First-principles data

At the r²SCAN on HSE06 geometries level, a complex of a substitutional B impurity at the C site and a substitutional As impurity at the Si site in 4H-carborundum (4H polytype, charge +1, spin 1/2, on the quasi-cubic site of C and the quasi-cubic site of Si, about C1 symmetry, nucleus: Si with 4 C at 1.88 to 1.91 Å, 4.77 Å from the atom with the most spin) (remark: probably depends on the cell's size) shows a spin density integrated over the atom's Voronoi cell of 0.011 electrons.
According to DFT-HSE06, a complex of a vacancy on the O sublattice and a substitutional W impurity at the Hf site in ordered Hf0.5Zr0.5O2 (space group Pc) (polar orthorhombic phase, Hf and Zr in alternate (001) planes, charge 0, spin 1, on the O site with 2 Hf and 2 Zr at a mean 2.19 Å, about C1 symmetry, nucleus: Zr with 6 O at 2.04 to 2.36 Å, 3.3 Å from the atom with the most spin) has a spin density integrated over the atom's Voronoi cell of -0.011 electrons, a site-projected net spin of s character (PAW sphere) of -0.002 electrons, a p-projected spin magnetization within the atom's PAW sphere of -0.001 electrons and a d-projected spin magnetization within the atom's PAW sphere of -0.001 electrons.
At the DD-PBE0 on HSE06 geometries level, a substitutional Ag impurity at the Zr site in monoclinic zirconium(IV) oxide (charge +2, spin 1/2, about C1 symmetry, nucleus: Ag with 6 O at 1.96 to 2.10 Å, part of the defect, 2.87 Å from the atom with the most spin) (remark: a lower, rearranged state exists) shows a spin density integrated over the atom's Voronoi cell of -0.003 electrons.
According to DFT-HSE06, C on O's site next to Ta on Hf's site in monoclinic HfO2 (space group P21/c) (charge +2, spin 1/2, on the O site with 3 Hf at a mean 2.08 Å, about C1 symmetry, nucleus: Hf with 7 O at 2.03 to 2.24 Å, 3.11 Å from the atom with the most spin) has a spin density integrated over the atom's Voronoi cell of 0.010 electrons, a site-projected net spin of s character (PAW sphere) of 0.001 electrons, a p-projected spin magnetization within the atom's PAW sphere of 0.001 electrons and a d-projected spin magnetization within the atom's PAW sphere of 0.008 electrons.
At the PBEsol on HSE06 geometries level, a complex of a vacancy on the O sublattice and a substitutional F impurity at the O site in hexagonal lanthanum sesquioxide (charge -1, spin 1, on the O site with 6 La at a mean 2.73 Å and the O site with 4 La at a mean 2.39 Å, about Cs symmetry, nucleus: La with 5 O at 2.31 to 2.84 Å and 1 F at 2.95 Å, 3.81 Å from the atom with the most spin, mean of 2 alike) shows a spin density integrated over the atom's Voronoi cell of 0.159 electrons.
At the r²SCAN on HSE06 geometries level, a substitutional Os impurity at the Ga site in cubic gallium monophosphide (charge 0, spin 1/2, about C3v symmetry, nucleus: Ga with 4 P at 2.36 to 2.40 Å, 3.82 Å from the atom with the most spin, mean of 6 alike) shows a spin density integrated over the atom's Voronoi cell of 0.005 electrons.
According to PBEsol on HSE06 geometries, a complex of a substitutional Zr impurity at the Y site and a substitutional F impurity at the O site in cubic yttrium sesquioxide (charge +1, spin 1/2, on the Y site with 6 O at a mean 2.28 Å, about C1 symmetry, nucleus: F with 3 Y at 2.29 to 2.42 Å, part of the defect, 2.81 Å from the atom with the most spin) has a spin density integrated over the atom's Voronoi cell of 0.024 electrons.
At the r²SCAN on HSE06 geometries level, a substitutional Au impurity at the Ga site in cubic gallium monoarsenide (charge +1, spin 3/2, about C3v symmetry, nucleus: As with 3 Ga at 2.46 to 2.47 Å and 1 Au at 2.53 Å, 2.53 Å from the atom with the most spin) (remark: the ground state is unsure) shows a spin density integrated over the atom's Voronoi cell of 0.329 electrons.
According to DFT-HSE06, a complex of Fe in an interstitial position and a substitutional Au atom in diamond cubic elemental silicon (charge 0, spin 3/2, about Cs symmetry, nucleus: Si with 4 Si at 2.34 to 2.35 Å, 4.74 Å from the atom with the most spin, mean of 2 alike) has a spin density integrated over the atom's Voronoi cell of 0.020 electrons, a site-projected net spin of s character (PAW sphere) of 0.002 electrons, a p-projected spin magnetization within the atom's PAW sphere of 0.008 electrons and a d-projected spin magnetization within the atom's PAW sphere of 0.001 electrons.
According to PBEsol on HSE06 geometries, a complex of a substitutional Sc impurity at the Mg site and a substitutional Ga impurity at the Mg site in periclase (magnesium monoxide) (charge -1, spin 1/2, about C2v symmetry, nucleus: Sc with 6 O at 2.15 to 2.32 Å, part of the defect and with the most spin) (remark: not a gapped ground state in this method) has a spin density integrated over the atom's Voronoi cell of 0.480 electrons.
At the PBEsol on HSE06 geometries level, a complex of a substitutional Mn impurity at the Ga site and a substitutional As impurity at the N site in wurtzite gallium mononitride (charge +1, spin 3/2, about Cs symmetry, nucleus: Mn with 3 N at 1.89 to 1.90 Å and 1 As at 2.28 Å, part of the defect and with the most spin) shows a spin density integrated over the atom's Voronoi cell of 2.733 electrons.
According to DD-PBE0 on HSE06 geometries, Bi on Ge's site next to a vacancy of Ge in diamond-cubic Ge (space group Fd-3m) (at the measured lattice, charge -2, spin 1/2, about Cs symmetry, nucleus: Bi with 4 Ge at 2.73 to 3.20 Å, part of the defect, 3.29 Å from the atom with the most spin) (remark: probably depends on the cell's size; sensitive to the k-mesh) has a spin density integrated over the atom's Voronoi cell of 0.006 electrons.
At the r²SCAN on HSE06 geometries level, the O–vacancy pair in cubic diamond (carbon) (charge +1, spin 1/2, about Cs symmetry, nucleus: C with 4 C at 1.54 to 1.56 Å, 2.43 Å from the atom with the most spin, mean of 2 alike) (remark: may be spin-contaminated) shows a spin density integrated over the atom's Voronoi cell of 0.036 electrons.
At the r²SCAN on HSE06 geometries level, a complex of a substitutional N impurity at the O site and a substitutional Hf impurity at the Al site in corundum (aluminum(III) oxide) (charge -1, spin 1/2, about C1 symmetry, nucleus: O with 3 Al at 1.79 to 1.99 Å and 1 Hf at 2.08 Å, 2.08 Å from the atom with the most spin) shows a spin density integrated over the atom's Voronoi cell of 0.072 electrons.
At the DD-PBE0 on HSE06 geometries level, Os on Al's site in wurtzite AlN (space group P63mc) (charge +2, spin 1/2, about Cs symmetry, nucleus: Os with 4 N at 1.87 to 2.01 Å, part of the defect and with the most spin) shows a spin density integrated over the atom's Voronoi cell of 0.657 electrons.
According to PBEsol on HSE06 geometries, a complex of a Si-on-Hf antisite and a substitutional B impurity at the Si site in zircon-type hafnium(IV) silicate (charge 0, spin 1/2, about C1 symmetry, nucleus: Si with 4 O at 1.59 to 1.66 Å, 3.13 Å from the atom with the most spin) (remark: a lower, rearranged state exists) has a spin density integrated over the atom's Voronoi cell of 0.008 electrons.